First-principles data

## Fe3GaNi6 (space group P2_1/m, No. 11), (101) surface
DFT-r2SCAN results
WF: 4.34 eV

## Hf3Te2 (space group I4/mmm, No. 139), (001) surface
r²SCAN+rVV10 results
WF: 4.09 eV

## LuRhSn (space group P-62m, No. 189), (10-10) surface
DFT-r2SCAN results
WF: 3.84 eV

## GaNi2Sc (space group P6_3/mmc, No. 194), (10-12) surface, spin polarisation off
DFT-r2SCAN results
WF: 3.88 eV

## Au5Cu7 (space group C2/m, No. 12), (311) surface
DFT-r2SCAN results
WF: 4.97 eV

## Hf2MoO6 (space group P2_1/c, No. 14), (011) surface
r²SCAN+rVV10 results
WF: 4.82 eV

## SZr3 (space group P4_2/n, No. 86), (111) surface
DFT-r2SCAN results
WF: 3.43 eV

## Heusler Co2FeGe (space group Fm-3m), (211) surface
DFT-r2SCAN results
WF: 4.28 eV

## N4YZr4 (space group I4/m, No. 87), (310) surface
r²SCAN+rVV10 results
WF: 2.85 eV

## CoFeMnNi (space group F-43m, No. 216), (110) surface
DFT-r2SCAN results
WF: 4.85 eV

## InMoTi2 (space group Fm-3m, No. 225), (210) surface
DFT-r2SCAN results
WF: 3.99 eV

## IrO6Y3 (space group R-3, No. 148), (0001) surface
DFT-r2SCAN results
WF: 4.71 eV

## Sc3SiTe2 (space group C2/m), (131) surface
DFT-r2SCAN results
WF: 3.66 eV

## AlPt2 (space group Pnma, No. 62), (012) surface
DFT-r2SCAN results
WF: 5.00 eV

## LaSb (space group P4/mmm, No. 123), (101) surface
r²SCAN+rVV10 results
WF: 3.69 eV

## SSc3Se2 (space group Immm, No. 71), (010) surface
DFT-r2SCAN results
WF: 2.93 eV

## Al2GeRu3 (space group P-3m1, No. 164), (11-20) surface
DFT-r2SCAN results
WF: 4.71 eV

## Pd2RuTa (space group I4/mmm, No. 139), (111) surface
DFT-r2SCAN results
WF: 4.56 eV

## AgGd2In3 (space group Pmm2, No. 25), (110) surface
DFT-r2SCAN results
WF: 3.56 eV

## N6Ta3Y (space group P2_1/m, No. 11), (201) surface
DFT-r2SCAN results
WF: 5.42 eV

## SnTa8 (space group I4/mmm, No. 139), (301) surface
DFT-PBEsol results
WF: 4.72 eV

## MgNZr3 (space group Pm-3m, No. 221), (111) surface
DFT-r2SCAN results
WF: 4.23 eV

## ScIn2Sn (space group P4/mmm), (110) surface
DFT-r2SCAN results
WF: 3.95 eV

## Se3Th2 (space group Pnma, No. 62), (101) surface
DFT-r2SCAN results
WF: 3.86 eV

## LaYbS3 (space group Cmcm), (011) surface
r²SCAN+rVV10 results
WF: 6.22 eV

## CTaV (space group P2_1/m, No. 11), (11-1) surface
DFT-r2SCAN results
WF: 4.48 eV

## kotulskite (PdTe), (10-10) surface
DFT-PBEsol results
WF: 4.81 eV

## La3HgO2 (space group P-3m1), (01-13) surface
DFT-r2SCAN results
WF: 2.39 eV

## GeNiV (space group Pnma, No. 62), (101) surface
DFT-r2SCAN results
WF: 4.29 eV

## Li3Pb (space group Fm-3m, No. 225), (110) surface
DFT-r2SCAN results
WF: 3.79 eV

## Fe2Ga3Mn4 (space group I4/mmm, No. 139), (109) surface
DFT-r2SCAN results
WF: 4.50 eV

## MgNi2Sb (space group P6_3/mmc, No. 194), (10-16) surface, spin polarisation off
DFT-r2SCAN results
WF: 4.00 eV